When an m-Hf₀.₅Zr₀.₅O₂ (001) slab in vacuum (P21/c, 4 cation layers) (Hf and Zr occupying alternate planes, relaxed in-plane cell vectors, as-cleaved areas used, adsorbate-free) is calculated with r²SCAN+rVV10 (remark: not checked against measurements; the film left that phase as it relaxed, and what it became depends on the search), the ⟨d_M–O⟩ for surface μ_2-O is 1.97 Å, the Bader partial charge averaged over surface oxygen atoms bridging 2 cations is -1.24 e, the ⟨d_M–O⟩ for surface μ_4-O is 2.22 Å and the Bader partial charge averaged over surface oxygen atoms bridging 4 cations is -1.37 e.